Formula	Symmetry	System	Method	Calculated smallest direct gap [eV]
K2MgCdP2	P-4m2, no. 115	with the lattice vectors of K2MgCdAs2	LDA (VWN)	0.610